Simulation summary

Q: What does r²SCAN+rVV10 give for amorphous B56H44 at 1.771 g/cm³ (remark: a learned potential made the glass)?
A: The tensile modulus is 143.294 GPa, the average atomic coordination is 6.262, the mean bond length is 1.763 angstrom, the energy of formation is 0.060 eV per atom and the p is 14.094 GPa.

Task: estimate the r²SCAN+rVV10 result for non-crystalline C-H (38 at.% H, balance C, 2.084 g/cm3) (remark: a learned potential made the glass).
Answer: tensile modulus 194.377 GPa, average atomic coordination 3.407, mean bond length 1.478 angstrom, energy of formation 0.198 eV per atom and p 10.874 GPa

Q: What does r²SCAN+rVV10 give for non-crystalline Si-N-H (32 at.% N and 26 at.% H, balance Si, 2.024 g/cm3) (remark: a learned potential made the glass)?
A: The tensile modulus is 84.744 GPa, the mean bond length is 1.886 angstrom, the energy of formation is -0.520 eV per atom and the p is -1.795 GPa.

Q: What does r²SCAN+rVV10 give for non-crystalline B-Si-N-H (29 at.% Si, 16 at.% N and 8 at.% H, balance B, 2.179 g/cm3) (remark: a learned potential made the glass)?
A: The tensile modulus is 146.098 GPa, the average atomic coordination is 4.292, the mean bond length is 1.871 angstrom, the energy of formation is -0.089 eV per atom and the p is -2.208 GPa.

Task: estimate the r²SCAN+rVV10 result for non-crystalline Si–B–N (48 at.% Si, 27 at.% B and 25 at.% N, 2.576 g/cm3) (remark: a learned potential made the glass).
Answer: tensile modulus 169.360 GPa, average atomic coordination 3.780, mean bond length 1.940 angstrom, energy of formation -0.243 eV per atom and p 1.510 GPa

Task: estimate the r²SCAN+rVV10 result for non-crystalline Si–N (74 at.% Si and 26 at.% N, 2.586 g/cm3) (remark: a learned potential made the glass).
Answer: tensile modulus 152.728 GPa, average atomic coordination 3.737, mean bond length 2.099 angstrom, energy of formation -0.276 eV per atom and p 0.411 GPa

Q: What does r²SCAN+rVV10 give for non-crystalline B-H (41 at.% H, balance B, 1.820 g/cm3) (remark: a learned potential made the glass)?
A: The tensile modulus is 163.471 GPa, the average atomic coordination is 6.222, the mean bond length is 1.762 angstrom, the energy of formation is 0.068 eV per atom and the p is 13.195 GPa.

Q: What does r²SCAN+rVV10 give for non-crystalline Si–C–N (52 at.% Si, 20 at.% C and 28 at.% N, 2.580 g/cm3) (remark: a learned potential made the glass)?
A: The tensile modulus is 208.213 GPa, the mean bond length is 1.912 angstrom, the energy of formation is -0.338 eV per atom and the p is -9.678 GPa.

Task: estimate the r²SCAN+rVV10 result for amorphous B55C45 at 2.778 g/cm³ (remark: a learned potential made the glass).
Answer: tensile modulus 451.972 GPa, average atomic coordination 4.507, mean bond length 1.639 angstrom, energy of formation 0.365 eV per atom and p 12.840 GPa

Q: What does r²SCAN+rVV10 give for non-crystalline Si–B–C–N (43 at.% Si, 21 at.% B, 29 at.% C and 7 at.% N, 2.071 g/cm3) (remark: a learned potential made the glass)?
A: The tensile modulus is 138.666 GPa, the mean bond length is 1.917 angstrom, the energy of formation is 0.184 eV per atom and the p is -6.452 GPa.

Task: estimate the r²SCAN+rVV10 result for amorphous C59Si35H6 at 2.632 g/cm³ (remark: a learned potential made the glass).
Answer: tensile modulus 243.476 GPa, mean bond length 1.816 angstrom, energy of formation 0.345 eV per atom and p -1.321 GPa

Task: estimate the r²SCAN+rVV10 result for non-crystalline C-H-Si (31 at.% H and 10 at.% Si, balance C, 1.977 g/cm3) (remark: a learned potential made the glass).
Answer: tensile modulus 118.426 GPa, average atomic coordination 3.402, mean bond length 1.608 angstrom, energy of formation 0.220 eV per atom and p 2.865 GPa

Q: What does r²SCAN+rVV10 give for non-crystalline Si-H (32 at.% H, balance Si, 1.885 g/cm3) (remark: a learned potential made the glass)?
A: The tensile modulus is 59.754 GPa, the average atomic coordination is 4.000, the mean bond length is 2.351 angstrom, the energy of formation is 0.199 eV per atom and the p is 0.124 GPa.

Task: estimate the r²SCAN+rVV10 result for amorphous Si54H46 at 1.643 g/cm³ (remark: a learned potential made the glass).
Answer: tensile modulus 36.791 GPa, average atomic coordination 3.987, mean bond length 2.347 angstrom, energy of formation 0.149 eV per atom and p 0.051 GPa

Task: estimate the r²SCAN+rVV10 result for amorphous B39N27H23Si11 at 2.801 g/cm³ (remark: a learned potential made the glass).
Answer: tensile modulus 348.281 GPa, average atomic coordination 4.290, mean bond length 1.693 angstrom, energy of formation -0.349 eV per atom and p 16.119 GPa

Task: estimate the r²SCAN+rVV10 result for non-crystalline B-H (45 at.% H, balance B, 1.846 g/cm3) (remark: a learned potential made the glass).
Answer: tensile modulus 172.932 GPa, average atomic coordination 6.304, mean bond length 1.760 angstrom, energy of formation 0.090 eV per atom and p 19.136 GPa